Computed values

Within DFT-r2SCAN, Ca2YNpO6 (R3) is found to have an electron effective mass of 16.00 m_e.
rhombohedral CsUCl$_6$ (cesium uranium chloride) (No. 166) was studied in r2SCAN+U, where its electron effective mass equals 7.40 m_e.
CuSe2O5 (Pbcn) was studied in DFT-r2SCAN, where its electron effective mass equals 14.00 m_e.
MnAsO4 (Cmmm) was studied in r2SCAN+U, where its electron effective mass equals 13.00 m_e.
Within r2SCAN+rVV10, orthorhombic Sr$_2$PbS$_3$ (strontium lead sulfide) (No. 71) is found to have an electron effective mass of 0.27 m_e.
Na4SnSe4 (P-421c) was studied in r2SCAN+rVV10, where its electron effective mass equals 0.31 m_e.
Within r2SCAN+U, triclinic MgCr$_3$(SO$_4$)$_6$ (No. 1) is found to have an electron effective mass of 31.00 m_e.
orthorhombic Y$_3$PS$_6$ (No. 36) was studied in DFT-r2SCAN, where its electron effective mass equals 1.30 m_e.